{"formula": "HfZrTeSe", "sg": "Pm, No. 6", "case": "2/2 superlattice", "xc": "HSE06", "volume [Å³ per atom]": 22}